Computed values

formula  space group  system  functional  remark  result
OH-terminated amorphous SiO2 (4.1 OH nm⁻²)  -  bis(ethylbenzene)molybdenum adsorbed on a full inhibitor layer of butylphosphonic acid (bound by BuPO3H2 + OH* → PC4H10O3* + H2O; 3.4 per nm²), less one molecule per cell,, at a gas pressure of 10 Pa, in a 1.45 nm² simulation cell  transition-state theory on r²SCAN+rVV10  not checked against measurements; a better pose may have been missed; one patch of a glass that a learned potential made; the slab has a lower form; with estimated vibrations  log10 θ_eq of the intact molecule at 250 °C, neglecting reactions -7.0
aqueous-phase oxidation of Ga(OH)2(H2O)-PH2 (a cluster representing GaP) at the Ga-P bond by the HO2⁻ ion  -  stepwise oxidative pathway, 1 M etchant, 3 added explicit waters  r²SCAN-D4/SMD//B3LYP-D4  this method missed its lab check; B3LYP-D4 and ωB97M-V disagree, so the saddle may be misplaced; the metal has fewer neighbors than in many solids, so may react far more easily than its film; the metal may hold too few waters; ωB97M-V's barriers on metals are below measured ones  effective activation Gibbs energy at 25 °C (maximum rise above the lowest preceding minimum, reactants included) 56.9 kJ/mol; log10 of the Eyring rate constant per bond (s⁻¹) at 25 °C and 1 M etchant 2.8
Si0.5Ge0.5(100)-(2×1):H (one H per dimer atom)  -  etch step (*GeH)(*Si)2SiH + HF(g) → (*GeH)(*Si)SiHF + *SiH (HF breaking the Si-Si back bond), scission of the 2.36 Å bond at the Si center initially coordinated by one H (1.49 Å), two Si (2.35, 2.36 Å) and one Ge (2.46 Å), 1.22 nm² cell  r²SCAN+rVV10  its k-points omit Γ, so the gap may be too wide; one random arrangement of the alloy  highest occupied orbital energy of the initial slab on the absolute vacuum scale -5.06 eV; slab LUMO energy vs. vacuum before the reaction step -3.38 eV
pair of neutral K and Bi atoms in vacuum  -  state: lowest found, energy reference: free atoms  scalar-relativistic MP2  not checked against measurements  pair potential V(r) at r = 0.4 Å 4239.6 eV; pair potential V(r) at r = 0.45 Å 3015.6 eV; pair potential V(r) at r = 0.5 Å 2210.0 eV; pair potential V(r) at r = 0.6 Å 1269.4 eV; pair potential V(r) at r = 0.7 Å 754.0 eV; pair potential V(r) at r = 0.8 Å 465.9 eV
amorphous ternary oxide containing gallium and zinc in a mole ratio of 5 to 1  -  O atom (bonded to 3 Ga; 3.23 Å from the defect) at interstitial H (charge -1; as H on metal; nearest metals Ga at 1.6 Å, Ga at 2.1 Å, Ga at 3.0 Å, Ga at 3.1 Å and Zn at 3.3 Å)  r2SCAN  such values missed their lab check; a learned potential made the glass; usually not the lowest form at this charge; includes a lasting rearrangement of the glass  nuclear quadrupole coupling constant C_Q of ¹⁷O 5.76 MHz; electric-field-gradient (EFG) asymmetry η 0.62
an N dangling bond (backed by three Ga) near the interface of Si3N4 on the polar faces of GaN  -  0.8 Å into the GaN from interface 2, the N face, (000-1), of GaN against Si3N4, total charge 0, reaction: N• + H2 → N-H + H  r2SCAN  one path at one site in one model; the released atom ends up bonded, not free; the start is hardly a minimum; the reactants have a lower arrangement; not checked against measurements  activation energy of the forward reaction 0.00 eV
gas-phase dissociative ionization e⁻ + SnCp(OH) → Sn(OH) + Cp⁺ + 2 e⁻  -  -  ωB97M-V//ωB97X-D3(BJ)  not checked against measurements  reaction threshold energy from thermochemistry at 0 K 10.96 eV
diamond cubic Si  Fd-3m  Au on Si's site next to In on Si's site, net spin 2 μB at charge 0 and 1 μB at charge -1  DD-r²SCAN  the spin is unsure; such barriers missed their lab check, and real ones can be far lower  Marcus electron-capture barrier, q = 0 0.27 eV; Marcus barrier for valence-band hole capture by the -1 charge state 0.53 eV